Simulation summary

We ran PBEsol on the point defect Si_Ga (next to 1 In, 1 S and 2 Se) in a sheet of InGa3Se3S (1 out of 12) (remark: doubtful) and found that its substitutional energy is 1.55 eV.
We ran optPBE-vdW on the point defect Ba_La (15-fold site) in La2Zn5Sn (space group P2_1/m) (1 out of 8) (remark: doubtful: it includes the strain energy of another functional's geometry) and found that its substitutional energy is 1.05 eV.
When the point defect Ag_Pd (next to 8 Au and 4 Pd) in Pd3Au4Bi (space group I4/mmm) (1 out of 15) is calculated with r²SCAN, the substitutional energy is 0.03 eV.
We ran PBEsol on the point defect Cu_Zn in Mg3Zn2 (space group C2/m) (1 out of 12) and found that its substitutional energy is -0.05 eV.
When Sn substituting for In (site 2 of 3) in In3GaAl2As6 (space group Cm) (1 in 9) is calculated with r²SCAN, the substitutional energy is 1.40 eV.
We ran PBEsol on the point defect Ga_Ti in AlB2-type titanium diboride (space group P6/mmm) (1 out of 8) and found that its substitutional energy is 5.63 eV.
When Cd substituting for Tl in K2TlInO4 (space group P2/m) (1 in 6) is calculated with PET-OMat-S (machine-learned potential), the substitutional energy is 0.20 eV.
When the point defect Se_Zn in chalcopyrite zinc germanium phosphide (space group I-42d) (1 out of 8) is calculated with LDA (remark: doubtful: it includes the strain energy of another functional's geometry), the substitutional energy is 2.73 eV.
We ran SOGGA on the point defect P_N in K2N2F (space group P-1) (1 out of 14) (remark: doubtful: it includes the strain energy of another functional's geometry) and found that its substitutional energy is 0.74 eV.
We ran HSE06 on the point defect Ga_Sn in Cr3Si-type Mo3Sn (1 out of 8) and found that its substitutional energy is -0.95 eV.
We ran MACE-MPA-0 (machine-learned potential) on the point defect Cd_Zn (site 3 of 5) in Ba2AgZn7 (space group P-4m2) (1 out of 28) and found that its substitutional energy is -0.04 eV.
We ran r²SCAN on Ga substituting for Zn (site 1 of 3) in Sr2Ag3Zn4Sn (space group C222) (1 in 12) and found that its substitutional energy is -0.24 eV.
When Sb substituting for Co in Li2CoSnS4 (space group Pc) (1 in 4) is calculated with r2SCAN+rVV10 (remark: doubtful: it includes the strain energy of another functional's geometry), the substitutional energy is 2.10 eV.
We ran MACE-MPA-0 (machine-learned potential) on the point defect S_Se (site 5 of 5) in ZrPt3Se5Te3 (space group P3m1) (1 out of 15) (remark: doubtful: it includes the strain energy of another functional's geometry) and found that its substitutional energy is -0.24 eV.
We ran r2SCAN+SOC on the point defect In_Ti in gamma-titanium aluminide (space group P4/mmm) (1 out of 16) (remark: doubtful: it includes the strain energy of another functional's geometry) and found that its substitutional energy is 1.05 eV.
When the point defect Ni_Au (next to 3 Au) in La2Au3Cu (space group Pmm2) (1 out of 12) is calculated with WC (remark: doubtful: it includes the strain energy of another functional's geometry), the substitutional energy is 0.99 eV.
When the point defect In_Si (next to 2 Ge and 2 Si) in SnGe3Si6 (space group I-4m2) (1 out of 30) is calculated with r2SCAN+rVV10 (remark: doubtful), the substitutional energy is 0.70 eV.
We ran r2SCAN+D3(BJ) on the point defect O_F (next to 1 Zn) in Fr2ZnF4 (space group I4/mmm) (1 out of 20) (remark: doubtful: it includes the strain energy of another functional's geometry) and found that its substitutional energy is 4.26 eV.
When the point defect Pb_Si in wadsleyite (magnesium orthosilicate) (space group Imma) (1 out of 8) is calculated with MACE-MPA-0 (machine-learned potential), the substitutional energy is 6.18 eV.
When the point defect Sc_Ni in dinickel boride (space group I4/mcm) (1 out of 16) is calculated with PET-OMat-S (machine-learned potential), the substitutional energy is -0.17 eV.
We ran PBEsol on Sb substituting for Ca in Ca2Al2O5 (space group Ima2) (1 in 8) and found that its substitutional energy is 6.58 eV.
We ran r2SCAN+SOC on Cd substituting for Cu (next to 4 Cu, 2 Fe and 8 Hf) in Hf4FeCu3 (space group Pmmm) (1 in 12) (remark: doubtful: it includes the strain energy of another functional's geometry) and found that its substitutional energy is 0.76 eV.
We ran r²SCAN on the point defect Cd_Rh in WRh3 (space group P6_3/mmc) (1 out of 18) and found that its substitutional energy is 1.65 eV.
We ran r2SCAN+rVV10 on the point defect Cu_Mg in MgZrRuRh (space group P4mm) (1 out of 8) (remark: doubtful: it includes the strain energy of another functional's geometry) and found that its substitutional energy is 1.22 eV.